Relaxed structures from a DFT study of Ti substituting for W at the coincidence interface of tetragonal WSi2(110) with Si-terminated 3C-SiC(111)

They can include metastable forms and reference structures, such as a clean host or a free molecule. Learned potentials proposed many of the starting structures, and made any amorphous part.

A periodic cell (C36Si84TiW23), relaxed in r2SCAN with the first 30 atoms held:
144
Lattice="9.0288 0 0 4.4595 7.8506 0 -0.4558 -0.2653 24.1476" pbc="T T T"
Si -0.055 -0.036 20.827
Si 7.448 2.585 20.827
Si 1.467 2.605 20.884
Si 4.468 2.589 20.877
Si 2.936 5.221 20.877
Si 5.922 5.197 20.877
Si 2.953 -0.04 21.004
Si 5.972 -0.029 20.993
Si 8.93 5.203 21.004
C 8.975 1.719 21.373
C 4.418 4.322 21.438
C 2.96 1.753 21.627
C 5.986 1.76 21.574
C 7.391 4.273 21.568
C 10.493 4.323 21.627
C 5.844 6.931 21.568
C 8.92 6.942 21.581
C 11.993 6.951 21.574
Si 8.912 1.683 23.246
Si 4.374 4.296 23.319
Si 4.36 1.635 23.593
W 6.633 2.965 23.634
Si 11.082 5.598 23.593
W 4.332 6.918 23.634
Si 2.108 0.339 23.692
Si 6.671 0.378 23.738
W 2.113 2.98 23.669
Si 8.842 4.28 23.692
Si 6.616 5.601 23.697
W 8.863 6.909 23.809
Si 1.46 2.556 1.7
Si 5.966 2.566 1.733
Si 3.683 3.849 1.701
Si 3.695 6.464 1.731
W 3.715 1.238 1.811
W 8.231 1.237 1.823
Si 8.205 3.828 1.753
W 5.94 5.161 1.795
W 10.456 5.167 1.81
Si 8.192 6.47 1.817
Si 5.898 7.786 1.755
Si 10.446 7.783 1.818
Si 2.602 0.549 4.04
Si 7.126 0.553 4.043
Si 4.838 1.849 4.043
Si 4.829 4.473 4.031
Si 9.353 4.474 4.046
Si 7.06 5.769 4.038
Si 11.581 5.772 4.048
Si 9.355 1.851 4.053
W 2.578 3.16 4.054
W 7.091 3.165 4.056
W 4.805 7.085 4.059
W 9.322 7.089 4.081
W 3.727 1.158 6.331
W 8.24 1.163 6.313
Si 1.467 2.473 6.328
Si 5.982 2.47 6.311
Si 3.693 3.773 6.315
Si 8.227 3.778 6.33
W 5.959 5.081 6.306
W 10.472 5.085 6.331
Si 3.688 6.394 6.332
Si 8.218 6.397 6.332
Si 5.928 7.697 6.325
Si 10.45 7.693 6.353
W 7.115 3.084 8.547
W 4.818 7.009 8.542
Si 2.616 0.463 8.61
Si 7.143 0.459 8.64
Si 4.859 1.774 8.603
Si 9.367 1.772 8.62
W 2.573 3.081 8.613
Si 4.815 4.392 8.555
Si 7.105 5.707 8.579
Si 9.382 4.403 8.659
Si 11.589 5.683 8.718
W 9.358 6.994 8.654
W 5.962 5.04 10.66
W 3.736 1.085 10.825
W 8.264 1.086 10.791
Si 5.991 2.44 10.799
Si 8.168 3.689 10.831
Si 5.943 7.61 10.783
Si 3.766 3.669 10.863
Si 1.506 2.281 10.953
Si 3.732 6.297 10.955
Si 8.18 6.311 10.974
Si 10.467 7.713 11.019
Ti 10.522 4.926 11.114
Si -0.07 0.118 13.238
Si 5.947 5.275 13.168
Si 3.035 0.141 13.266
Si 4.402 2.6 13.259
Si 7.501 2.633 13.254
Si 2.988 5.36 13.298
Si 8.91 5.393 13.319
Si 5.984 0.018 13.364
Si 1.468 2.698 13.351
C 10.461 4.486 13.838
C 5.944 7.056 13.838
C 5.967 1.795 13.908
C 4.449 4.389 13.88
C 7.461 4.407 13.895
C 2.932 1.831 14.044
C 9.001 1.833 13.988
C 8.931 7.076 14.04
C 11.974 7.061 14.002
Si 5.964 1.785 15.826
Si 4.447 4.396 15.782
Si 7.46 4.405 15.807
Si 10.466 4.433 15.832
Si 5.94 7.028 15.778
Si 2.953 1.794 15.891
Si 8.989 1.794 15.864
Si 8.935 7.033 15.886
Si 11.961 7.027 15.858
C 5.95 3.529 16.439
C 4.445 6.132 16.436
C 1.458 0.899 16.492
C 4.468 0.916 16.518
C 7.472 0.916 16.475
C 8.973 3.546 16.467
C 2.943 3.55 16.465
C 7.433 6.142 16.481
C 10.448 6.155 16.503
Si 5.949 3.501 18.333
Si 4.435 6.111 18.331
Si 1.457 0.877 18.373
Si 4.464 0.873 18.409
Si 7.465 0.881 18.357
Si 2.945 3.514 18.355
Si 8.968 3.511 18.367
Si 7.436 6.118 18.392
Si 10.435 6.121 18.406
C -0.053 -0.006 18.955
C 1.456 2.631 18.991
C 4.449 2.619 18.992
C 7.454 2.626 18.952
C 2.921 5.249 18.996
C 5.935 5.235 18.991
C 2.948 0.007 19.067
C 5.98 0.01 19.063
C 8.94 5.226 19.064

A periodic cell (C36Si84TiW23), relaxed in r2SCAN with the first 30 atoms held:
144
Lattice="9.0288 0 0 4.4595 7.8506 0 -0.4558 -0.2653 24.1476" pbc="T T T"
Si -0.055 -0.036 20.827
Si 7.448 2.585 20.827
Si 1.467 2.605 20.884
Si 4.468 2.589 20.877
Si 2.936 5.221 20.877
Si 5.922 5.197 20.877
Si 2.953 -0.04 21.004
Si 5.972 -0.029 20.993
Si 8.93 5.203 21.004
C 8.975 1.719 21.373
C 4.418 4.322 21.438
C 2.96 1.753 21.627
C 5.986 1.76 21.574
C 7.391 4.273 21.568
C 10.493 4.323 21.627
C 5.844 6.931 21.568
C 8.92 6.942 21.581
C 11.993 6.951 21.574
Si 8.912 1.683 23.246
Si 4.374 4.296 23.319
Si 4.36 1.635 23.593
W 6.633 2.965 23.634
Si 11.082 5.598 23.593
W 4.332 6.918 23.634
Si 2.108 0.339 23.692
Si 6.671 0.378 23.738
W 2.113 2.98 23.669
Si 8.842 4.28 23.692
Si 6.616 5.601 23.697
W 8.863 6.909 23.809
Si 5.955 2.607 1.726
Si 10.48 2.595 1.694
Si 3.674 3.889 1.692
Si 8.194 3.869 1.746
Si 3.686 6.506 1.726
Si 5.889 7.828 1.746
W 3.705 1.28 1.805
W 8.223 1.281 1.813
W 5.93 5.202 1.788
W 10.45 5.204 1.805
Si 8.181 6.512 1.81
Si 10.437 7.825 1.811
Si 2.586 0.628 4.027
Si 7.109 0.633 4.036
Si 4.821 1.927 4.029
Si 9.339 1.93 4.038
W 7.073 3.241 4.045
Si 4.81 4.55 4.018
Si 9.33 4.553 4.027
Si 7.043 5.849 4.028
Si 11.564 5.855 4.029
W 4.79 7.164 4.044
W 2.559 3.24 4.058
W 9.306 7.166 4.06
Si 1.448 -0.034 6.305
Si 5.96 -0.036 6.324
W 3.709 1.264 6.314
W 8.218 1.278 6.3
Si 1.437 2.587 6.32
Si 5.954 2.586 6.303
Si 3.67 3.886 6.31
Si 8.194 3.891 6.305
W 5.926 5.199 6.283
W 10.438 5.215 6.314
Si 3.668 6.514 6.303
Si 8.192 6.518 6.31
W 7.073 3.237 8.529
Si 4.79 4.538 8.533
Si 7.078 5.87 8.536
W 4.786 7.166 8.529
Si 2.582 0.629 8.599
Si 7.092 0.623 8.621
Si 4.815 1.93 8.614
Si 9.334 1.928 8.627
W 2.546 3.232 8.571
Si 9.329 4.55 8.599
Si 11.563 5.848 8.614
Ti 9.307 7.168 8.664
W 5.938 5.206 10.643
Si 1.434 -0.036 10.798
W 3.715 1.279 10.83
W 8.214 1.276 10.798
Si 5.958 2.625 10.848
Si 3.672 3.888 10.829
Si 8.184 3.879 10.799
W 10.453 5.213 10.83
Si 3.703 6.498 10.848
Si 8.125 6.48 10.955
Si 5.982 -0.023 11.056
Si 1.43 2.583 11.055
Si 5.945 5.211 13.169
Si -0.064 0.029 13.267
Si 3.041 0.033 13.301
Si 4.418 2.523 13.261
Si 7.5 2.546 13.267
Si 2.853 5.211 13.26
Si 9.037 5.243 13.301
Si 5.986 -0.02 13.377
Si 1.465 2.603 13.44
C 4.421 4.324 13.837
C 7.483 4.339 13.857
C 5.946 6.979 13.857
C 5.969 1.734 13.957
C 8.987 1.726 14.027
C 11.961 6.95 13.956
C 8.955 6.963 14.015
C 2.957 1.726 14.063
C 10.467 4.334 14.063
Si 5.965 1.726 15.842
Si 4.436 4.333 15.764
Si 7.47 4.342 15.794
Si 5.942 6.967 15.794
Si 11.953 6.95 15.842
Si 2.967 1.721 15.914
Si 8.98 1.723 15.897
Si 10.468 4.345 15.914
Si 8.946 6.957 15.88
C 5.95 3.479 16.431
C 4.441 6.071 16.431
C 1.462 0.838 16.509
C 4.478 0.843 16.53
C 7.465 0.841 16.485
C 2.963 3.475 16.503
C 8.957 3.473 16.509
C 7.438 6.08 16.478
C 10.451 6.093 16.53
Si 5.948 3.469 18.329
Si 4.432 6.074 18.329
Si 1.459 0.841 18.384
Si 4.468 0.831 18.416
Si 7.462 0.839 18.363
Si 2.956 3.471 18.371
Si 8.959 3.469 18.384
Si 7.439 6.081 18.391
Si 10.436 6.089 18.416
C -0.053 -0.039 18.96
C 1.457 2.599 19.001
C 4.456 2.581 19.002
C 7.446 2.588 18.96
C 2.923 5.215 19.002
C 5.934 5.205 18.991
C 2.949 -0.027 19.073
C 5.981 -0.024 19.079
C 8.939 5.193 19.073

A periodic cell (C36Si84TiW23), relaxed in r2SCAN with the first 30 atoms held:
144
Lattice="9.0288 0 0 4.4595 7.8506 0 -0.4558 -0.2653 24.1476" pbc="T T T"
Si -0.055 -0.036 20.827
Si 7.448 2.585 20.827
Si 1.467 2.605 20.884
Si 4.468 2.589 20.877
Si 2.936 5.221 20.877
Si 5.922 5.197 20.877
Si 2.953 -0.04 21.004
Si 5.972 -0.029 20.993
Si 8.93 5.203 21.004
C 8.975 1.719 21.373
C 4.418 4.322 21.438
C 2.96 1.753 21.627
C 5.986 1.76 21.574
C 7.391 4.273 21.568
C 10.493 4.323 21.627
C 5.844 6.931 21.568
C 8.92 6.942 21.581
C 11.993 6.951 21.574
Si 8.912 1.683 23.246
Si 4.374 4.296 23.319
Si 4.36 1.635 23.593
W 6.633 2.965 23.634
Si 11.082 5.598 23.593
W 4.332 6.918 23.634
Si 2.108 0.339 23.692
Si 6.671 0.378 23.738
W 2.113 2.98 23.669
Si 8.842 4.28 23.692
Si 6.616 5.601 23.697
W 8.863 6.909 23.809
Si 1.454 2.596 1.694
Si 5.958 2.608 1.725
Si 3.678 3.89 1.691
Si 8.196 3.87 1.746
Si 3.689 6.507 1.724
Si 5.891 7.83 1.746
W 3.711 1.277 1.804
W 8.224 1.282 1.811
W 5.934 5.204 1.787
W 10.45 5.211 1.804
Si 8.184 6.513 1.812
Si 10.44 7.826 1.811
Si 2.588 0.635 4.026
Si 7.115 0.636 4.028
Si 4.825 1.935 4.029
Si 9.345 1.934 4.044
W 2.565 3.243 4.031
W 7.079 3.244 4.043
Si 4.815 4.552 4.021
Si 9.338 4.551 4.026
Si 7.047 5.851 4.023
Si 11.572 5.854 4.029
W 4.795 7.167 4.043
W 9.312 7.17 4.078
Si 1.455 -0.03 6.303
Si 5.976 -0.027 6.334
W 3.7 1.295 6.309
W 8.222 1.28 6.297
Si 1.453 2.595 6.316
Si 5.961 2.59 6.304
Si 3.675 3.889 6.29
Si 8.2 3.894 6.303
W 5.937 5.205 6.281
W 10.461 5.191 6.309
Si 3.674 6.517 6.304
Si 8.194 6.519 6.319
W 7.076 3.239 8.526
Si 4.78 4.531 8.533
Si 7.071 5.865 8.543
W 4.79 7.166 8.526
Si 2.592 0.625 8.605
Si 7.11 0.632 8.635
Si 4.825 1.928 8.609
Si 9.349 1.936 8.611
Ti 2.544 3.23 8.638
Si 9.331 4.558 8.604
Si 11.567 5.856 8.608
W 9.318 7.173 8.567
W 5.934 5.203 10.641
Si 1.463 -0.042 10.822
W 3.712 1.28 10.824
W 8.225 1.281 10.798
Si 5.982 2.622 10.831
Si 8.194 3.905 10.823
W 10.455 5.208 10.824
Si 3.713 6.519 10.832
Si 8.173 6.505 10.84
Si 3.699 3.901 10.894
Si 5.992 -0.019 11.014
Si 1.442 2.589 11.128
Si 5.949 5.213 13.167
Si -0.072 0.027 13.271
Si 3.03 0.051 13.288
Si 4.399 2.52 13.27
Si 7.495 2.54 13.271
Si 2.842 5.196 13.27
Si 9.048 5.225 13.288
Si 5.98 -0.024 13.361
Si 1.456 2.598 13.467
C 4.421 4.323 13.839
C 5.958 1.728 13.948
C 7.483 4.334 13.857
C 11.952 6.943 13.948
C 5.942 6.981 13.857
C 8.974 1.718 14.043
C 8.945 6.957 13.985
C 2.949 1.724 14.086
C 10.462 4.328 14.087
Si 5.958 1.721 15.839
Si 4.432 4.33 15.768
Si 7.468 4.338 15.792
Si 11.946 6.946 15.839
Si 5.938 6.966 15.792
Si 2.962 1.719 15.925
Si 8.972 1.717 15.905
Si 10.464 4.341 15.925
Si 8.94 6.954 15.863
C 5.947 3.475 16.43
C 4.436 6.07 16.43
C 1.456 0.835 16.516
C 4.474 0.836 16.53
C 7.456 0.835 16.487
C 2.961 3.474 16.513
C 8.951 3.469 16.516
C 7.435 6.078 16.473
C 10.443 6.092 16.53
Si 5.946 3.466 18.328
Si 4.429 6.074 18.328
Si 1.456 0.839 18.387
Si 4.466 0.828 18.416
Si 7.457 0.836 18.364
Si 2.954 3.47 18.375
Si 8.955 3.467 18.387
Si 7.438 6.08 18.388
Si 10.432 6.089 18.416
C -0.057 -0.041 18.962
C 1.456 2.598 19.004
C 4.455 2.578 19.003
C 7.443 2.586 18.962
C 2.92 5.215 19.003
C 5.932 5.203 18.989
C 2.947 -0.029 19.074
C 5.978 -0.025 19.082
C 8.937 5.192 19.074

A periodic cell (C36Si84TiW23), relaxed in r2SCAN with the first 30 atoms held:
144
Lattice="9.0288 0 0 4.4595 7.8506 0 -0.4558 -0.2653 24.1476" pbc="T T T"
Si -0.055 -0.036 20.827
Si 7.448 2.585 20.827
Si 1.467 2.605 20.884
Si 4.468 2.589 20.877
Si 2.936 5.221 20.877
Si 5.922 5.197 20.877
Si 2.953 -0.04 21.004
Si 5.972 -0.029 20.993
Si 8.93 5.203 21.004
C 8.975 1.719 21.373
C 4.418 4.322 21.438
C 2.96 1.753 21.627
C 5.986 1.76 21.574
C 7.391 4.273 21.568
C 10.493 4.323 21.627
C 5.844 6.931 21.568
C 8.92 6.942 21.581
C 11.993 6.951 21.574
Si 8.912 1.683 23.246
Si 4.374 4.296 23.319
Si 4.36 1.635 23.593
W 6.633 2.965 23.634
Si 11.082 5.598 23.593
W 4.332 6.918 23.634
Si 2.108 0.339 23.692
Si 6.671 0.378 23.738
W 2.113 2.98 23.669
Si 8.842 4.28 23.692
Si 6.616 5.601 23.697
W 8.863 6.909 23.809
Si 1.465 2.603 1.701
Si 5.97 2.615 1.732
Si 3.688 3.897 1.694
Si 3.701 6.514 1.731
Si 1.444 -0.014 1.752
Si 5.992 -0.017 1.812
W 3.722 1.286 1.807
W 8.237 1.29 1.814
Si 8.208 3.877 1.752
W 5.946 5.211 1.791
W 10.464 5.216 1.807
Si 8.195 6.52 1.816
Si 2.613 0.647 4.037
Si 7.139 0.651 4.041
Si 4.848 1.946 4.036
Si 9.366 1.947 4.045
W 2.588 3.257 4.048
Si 4.838 4.567 4.027
Si 9.36 4.568 4.037
Si 7.07 5.865 4.03
Si 11.593 5.87 4.035
W 7.101 3.26 4.051
W 4.82 7.179 4.051
W 9.335 7.184 4.072
Si 1.488 -0.006 6.318
Si 6.012 -0.005 6.337
W 3.742 1.303 6.312
W 8.258 1.302 6.311
Si 1.478 2.61 6.328
Si 5.996 2.608 6.318
Si 3.71 3.909 6.308
Si 8.236 3.912 6.319
W 5.97 5.225 6.302
W 10.488 5.225 6.312
Si 3.708 6.54 6.318
Si 8.232 6.542 6.316
Si 4.84 4.567 8.545
Si 7.123 5.896 8.548
Si 2.635 0.66 8.604
Si 4.879 1.953 8.627
W 7.136 3.241 8.566
W 2.599 3.263 8.576
Si 9.382 4.581 8.604
Si 11.615 5.893 8.627
W 4.821 7.219 8.566
W 9.369 7.204 8.573
Si 7.156 0.66 8.654
Si 9.379 1.954 8.678
W 5.988 5.236 10.643
Si 1.568 -0.044 10.814
W 3.773 1.31 10.842
Si 3.741 3.928 10.808
Si 8.243 4 10.814
W 10.509 5.249 10.842
Si 8.226 6.538 10.836
Si 6.041 2.685 10.916
Si 3.797 6.542 10.917
Si 6.028 0.004 11.013
Ti 8.327 1.342 11.011
Si 1.536 2.644 10.995
Si 5.919 5.196 13.161
Si -0.1 -0.127 13.287
Si 2.999 0.024 13.285
Si 4.36 2.492 13.255
Si 7.347 2.591 13.287
Si 2.798 5.176 13.255
Si 9.009 5.211 13.285
Si 5.966 -0.032 13.365
Si 1.417 2.576 13.376
C 8.889 1.669 13.828
C 4.384 4.302 13.824
C 7.44 4.339 13.887
C 5.926 6.941 13.887
C 5.894 1.706 13.992
C 8.92 6.942 13.98
C 11.901 6.897 13.992
C 2.887 1.705 14.054
C 10.415 4.284 14.054
Si 8.922 1.689 15.829
Si 4.402 4.313 15.757
Si 7.429 4.328 15.802
Si 5.911 6.937 15.802
Si 2.92 1.706 15.9
Si 5.913 1.705 15.856
Si 10.432 4.312 15.9
Si 8.91 6.937 15.863
Si 11.91 6.915 15.856
C 5.914 3.461 16.437
C 4.408 6.048 16.437
C 1.408 0.824 16.475
C 4.429 0.82 16.526
C 7.427 0.818 16.465
C 8.918 3.433 16.475
C 2.929 3.456 16.497
C 7.41 6.064 16.485
C 10.408 6.061 16.527
Si 5.926 3.458 18.332
Si 4.412 6.06 18.332
Si 1.429 0.834 18.369
Si 4.441 0.819 18.413
Si 7.444 0.828 18.357
Si 8.938 3.446 18.369
Si 2.936 3.46 18.367
Si 7.421 6.07 18.393
Si 10.412 6.073 18.413
C -0.073 -0.05 18.955
C 1.439 2.588 18.993
C 4.437 2.57 19.001
C 7.428 2.576 18.955
C 2.904 5.204 19.001
C 5.918 5.195 18.991
C 2.924 -0.035 19.066
C 5.961 -0.035 19.068
C 8.92 5.175 19.066

A periodic cell (C36Si84TiW23), relaxed in r2SCAN with the first 30 atoms held:
144
Lattice="9.0288 0 0 4.4595 7.8506 0 -0.4558 -0.2653 24.1476" pbc="T T T"
Si -0.055 -0.036 20.827
Si 7.448 2.585 20.827
Si 1.467 2.605 20.884
Si 4.468 2.589 20.877
Si 2.936 5.221 20.877
Si 5.922 5.197 20.877
Si 2.953 -0.04 21.004
Si 5.972 -0.029 20.993
Si 8.93 5.203 21.004
C 8.975 1.719 21.373
C 4.418 4.322 21.438
C 2.96 1.753 21.627
C 5.986 1.76 21.574
C 7.391 4.273 21.568
C 10.493 4.323 21.627
C 5.844 6.931 21.568
C 8.92 6.942 21.581
C 11.993 6.951 21.574
Si 8.912 1.683 23.246
Si 4.374 4.296 23.319
Si 4.36 1.635 23.593
W 6.633 2.965 23.634
Si 11.082 5.598 23.593
W 4.332 6.918 23.634
Si 2.108 0.339 23.692
Si 6.671 0.378 23.738
W 2.113 2.98 23.669
Si 8.842 4.28 23.692
Si 6.616 5.601 23.697
W 8.863 6.909 23.809
Si 1.454 2.593 1.694
Si 5.961 2.605 1.726
Si 3.679 3.887 1.69
Si 8.197 3.867 1.747
Si 3.691 6.505 1.725
Si 5.893 7.826 1.746
W 3.712 1.277 1.804
W 8.225 1.282 1.814
W 5.938 5.198 1.789
W 10.452 5.205 1.804
Si 8.186 6.51 1.81
Si 10.442 7.824 1.809
Si 2.593 0.627 4.032
Si 7.121 0.628 4.03
Si 4.829 1.927 4.03
Si 9.35 1.925 4.037
W 2.567 3.238 4.039
Si 4.816 4.549 4.013
Si 9.339 4.549 4.028
Si 7.049 5.849 4.02
Si 11.574 5.851 4.033
W 4.798 7.162 4.037
W 7.084 3.236 4.063
W 9.315 7.165 4.064
Si 1.462 -0.039 6.302
Si 5.976 -0.039 6.321
W 3.714 1.28 6.298
W 8.239 1.255 6.327
Si 1.455 2.585 6.308
Si 5.96 2.582 6.315
Si 3.677 3.885 6.3
Si 8.209 3.89 6.316
W 5.934 5.209 6.288
W 10.454 5.197 6.298
Si 3.681 6.506 6.3
Si 8.201 6.518 6.308
W 7.083 3.237 8.528
Si 4.797 4.532 8.528
Si 7.087 5.86 8.535
Si 2.582 0.629 8.607
Si 7.097 0.64 8.634
Si 4.824 1.92 8.611
Si 9.344 1.943 8.629
W 2.557 3.236 8.568
Si 9.346 4.553 8.604
Si 11.577 5.865 8.617
Ti 4.794 7.168 8.555
W 9.319 7.173 8.568
W 5.931 5.218 10.629
Si 1.461 -0.025 10.841
W 3.717 1.279 10.832
W 8.232 1.265 10.792
Si 5.967 2.631 10.834
Si 3.673 3.891 10.832
Si 8.196 3.909 10.807
W 10.452 5.217 10.832
Si 8.173 6.512 10.846
Si 3.704 6.512 10.878
Si 5.98 -0.027 11.04
Si 1.449 2.593 11.106
Si 5.944 5.222 13.163
Si -0.07 0.015 13.274
Si 3.028 0.053 13.294
Si 4.397 2.52 13.263
Si 7.48 2.554 13.275
Si 2.842 5.209 13.269
Si 9.046 5.233 13.288
Si 5.98 -0.019 13.375
Si 1.45 2.601 13.454
C 4.417 4.326 13.831
C 7.478 4.343 13.855
C 5.942 6.981 13.867
C 5.953 1.734 13.955
C 8.965 1.72 14.026
C 11.949 6.947 13.963
C 8.942 6.961 13.992
C 2.943 1.729 14.081
C 10.461 4.331 14.079
Si 5.955 1.725 15.842
Si 4.43 4.334 15.763
Si 7.464 4.343 15.792
Si 11.943 6.949 15.846
Si 5.936 6.967 15.797
Si 2.958 1.723 15.922
Si 8.966 1.719 15.898
Si 10.463 4.343 15.921
Si 8.937 6.956 15.867
C 5.944 3.479 16.43
C 4.434 6.071 16.432
C 1.451 0.839 16.512
C 4.469 0.84 16.529
C 7.453 0.839 16.488
C 2.959 3.477 16.51
C 8.949 3.47 16.51
C 7.433 6.08 16.478
C 10.44 6.093 16.531
Si 5.944 3.469 18.328
Si 4.427 6.074 18.329
Si 1.454 0.842 18.385
Si 4.463 0.83 18.416
Si 7.456 0.838 18.365
Si 2.953 3.472 18.374
Si 8.954 3.468 18.384
Si 7.436 6.081 18.39
Si 10.43 6.09 18.416
C -0.058 -0.039 18.962
C 1.454 2.6 19.003
C 4.453 2.58 19.003
C 7.442 2.588 18.962
C 2.919 5.216 19.004
C 5.931 5.205 18.991
C 2.945 -0.027 19.073
C 5.976 -0.024 19.081
C 8.935 5.192 19.074

A periodic cell (C36Si84TiW23), relaxed in r2SCAN with the first 30 atoms held:
144
Lattice="9.0288 0 0 4.4595 7.8506 0 -0.4558 -0.2653 24.1476" pbc="T T T"
Si -0.055 -0.036 20.827
Si 7.448 2.585 20.827
Si 1.467 2.605 20.884
Si 4.468 2.589 20.877
Si 2.936 5.221 20.877
Si 5.922 5.197 20.877
Si 2.953 -0.04 21.004
Si 5.972 -0.029 20.993
Si 8.93 5.203 21.004
C 8.975 1.719 21.373
C 4.418 4.322 21.438
C 2.96 1.753 21.627
C 5.986 1.76 21.574
C 7.391 4.273 21.568
C 10.493 4.323 21.627
C 5.844 6.931 21.568
C 8.92 6.942 21.581
C 11.993 6.951 21.574
Si 8.912 1.683 23.246
Si 4.374 4.296 23.319
Si 4.36 1.635 23.593
W 6.633 2.965 23.634
Si 11.082 5.598 23.593
W 4.332 6.918 23.634
Si 2.108 0.339 23.692
Si 6.671 0.378 23.738
W 2.113 2.98 23.669
Si 8.842 4.28 23.692
Si 6.616 5.601 23.697
W 8.863 6.909 23.809
Si 5.956 2.607 1.725
Si 10.48 2.595 1.694
Si 3.675 3.889 1.691
Si 8.194 3.87 1.746
Si 3.686 6.507 1.724
Si 5.89 7.829 1.745
W 3.707 1.279 1.802
W 8.223 1.282 1.809
W 5.931 5.203 1.784
W 10.449 5.208 1.802
Si 8.181 6.513 1.81
Si 10.438 7.827 1.81
Si 2.585 0.63 4.024
Si 7.111 0.635 4.029
Si 4.821 1.931 4.027
Si 9.338 1.932 4.035
W 2.56 3.241 4.036
W 7.075 3.241 4.042
Si 4.809 4.55 4.011
Si 9.331 4.553 4.024
Si 7.043 5.851 4.018
Si 11.567 5.854 4.027
W 4.789 7.167 4.042
W 9.307 7.168 4.061
Si 1.45 -0.032 6.3
Si 5.965 -0.032 6.317
W 3.702 1.278 6.296
W 8.218 1.279 6.312
Si 1.442 2.591 6.299
Si 5.953 2.589 6.301
Si 3.67 3.888 6.304
Si 8.194 3.893 6.3
W 5.929 5.203 6.273
W 10.446 5.204 6.296
Si 3.669 6.514 6.302
Si 8.189 6.518 6.311
W 2.55 3.236 8.549
W 7.066 3.246 8.527
Si 4.802 4.547 8.526
Si 7.054 5.857 8.525
W 4.789 7.158 8.527
Si 2.581 0.64 8.59
Si 7.095 0.626 8.638
Si 4.82 1.92 8.604
Si 9.342 1.934 8.627
Si 9.337 4.545 8.591
Si 11.556 5.86 8.604
W 9.304 7.168 8.571
Ti 5.921 5.198 10.714
Si 1.439 -0.008 10.788
W 3.704 1.272 10.817
W 8.215 1.279 10.786
Si 5.974 2.61 10.844
Si 3.639 3.871 10.78
Si 8.209 3.873 10.789
W 10.441 5.21 10.817
Si 3.697 6.523 10.844
Si 8.168 6.506 10.814
Si 5.976 -0.025 11.033
Si 1.437 2.588 11.116
Si 5.965 5.222 13.242
Si -0.063 0.019 13.27
Si 3.041 0.06 13.288
Si 4.406 2.515 13.255
Si 7.492 2.551 13.27
Si 2.841 5.204 13.255
Si 9.06 5.229 13.288
Si 5.988 -0.019 13.369
Si 1.455 2.598 13.464
C 4.415 4.32 13.827
C 7.502 4.335 13.876
C 5.953 6.997 13.876
C 5.962 1.733 13.95
C 8.972 1.717 14.036
C 11.958 6.943 13.95
C 8.95 6.96 13.988
C 2.953 1.731 14.085
C 10.47 4.328 14.085
Si 5.962 1.724 15.839
Si 4.435 4.332 15.766
Si 7.478 4.34 15.804
Si 11.95 6.947 15.839
Si 5.944 6.974 15.804
Si 2.965 1.724 15.924
Si 8.973 1.718 15.903
Si 10.47 4.342 15.924
Si 8.944 6.956 15.864
C 5.951 3.478 16.429
C 4.441 6.071 16.429
C 1.459 0.841 16.519
C 4.477 0.839 16.529
C 7.459 0.837 16.487
C 2.966 3.477 16.514
C 8.959 3.468 16.519
C 7.44 6.081 16.479
C 10.447 6.093 16.529
Si 5.948 3.468 18.328
Si 4.431 6.074 18.328
Si 1.458 0.842 18.389
Si 4.468 0.829 18.415
Si 7.459 0.837 18.364
Si 2.958 3.472 18.377
Si 8.959 3.467 18.389
Si 7.441 6.081 18.391
Si 10.434 6.09 18.415
C -0.055 -0.04 18.962
C 1.459 2.6 19.007
C 4.457 2.579 19.003
C 7.445 2.587 18.962
C 2.922 5.217 19.003
C 5.934 5.205 18.99
C 2.949 -0.027 19.075
C 5.979 -0.024 19.081
C 8.939 5.193 19.075
